DFT results

crystal	theory	remark	result
isolated W adatom on W(110) with 0.25 ML of Zn substituted into the surface layer	RPBE	not checked against measurements; the added element's arrangement is assumed	hopping diffusion barrier in the easiest direction 1.911 eV
adsorbed Cu monomer on compressively strained Mo(110) (1.5%, biaxial)	DFT-PBEsol	not checked against measurements	hopping diffusion barrier in the easiest direction 0.260 eV
a single Rh adatom on two layers of pseudomorphic Rh on Ru(0001)	r²SCAN+rVV10	not checked against measurements; the program warned about an electronic state; functionals disagree on its spin; the slab's magnetism may be an artefact; the added element's arrangement is assumed	hopping diffusion barrier in the easiest direction 0.183 eV
isolated Cu adatom on Cu(111) with 0.25 ML of Pb substituted into the surface layer	DFT-PBEsol	not checked against measurements; the added element's arrangement is assumed	hopping diffusion barrier in the easiest direction 0.516 eV; barrier for exchange with a surface atom 0.991 eV
single copper adatom on Ta(110) whose surface layer is a quarter Ag	DFT-PBEsol	not checked against measurements; the added element's arrangement is assumed	hopping diffusion barrier in the easiest direction 0.596 eV; barrier for exchange with a surface atom 0.920 eV
single Ir adatom on uncoated GaN(101̄0)	rev-vdW-DF2	the same calculation in r2SCAN+rVV10 missed its lab check on barriers; assumes that the spin changes freely along the path	hopping diffusion barrier in the easiest direction 0.842 eV; hopping diffusion barrier in the second easiest direction 1.726 eV
Si monomer on Ir(111)	r²SCAN+rVV10	this method missed its lab check on barriers	hopping diffusion barrier in the easiest direction 0.350 eV
a single Cu adatom on Ti(0001) under 1.5% of biaxial tension	r²SCAN+rVV10	not checked against measurements	hopping diffusion barrier in the easiest direction 0.049 eV
a single Rh adatom on Rh(111) with Pt in a quarter of its top layer	DFT-PBEsol	not checked against measurements; functionals disagree on its spin; the added element's arrangement is assumed	hopping diffusion barrier in the easiest direction 0.222 eV
isolated Al atom on 2×1-reconstructed Si(100) with each dimer atom capped by one Cl	rev-vdW-DF2	the same calculation in r2SCAN+rVV10 missed its lab check on barriers; a lower site between the capping atoms may have been missed	hopping diffusion barrier in the easiest direction 0.332 eV
single ruthenium adatom on Co(0001) whose surface layer is a quarter Cr	RPBE	not checked against measurements; functionals disagree on its spin; the added element's arrangement is assumed	hopping diffusion barrier in the easiest direction 0.177 eV
O monomer on the bare TiN(111) surface with Ti termination	RPBE	the same calculation in r2SCAN+rVV10 missed its lab check on barriers; the program warned about an electronic state; the slab's magnetism may be an artefact	hopping diffusion barrier in the easiest direction 0.429 eV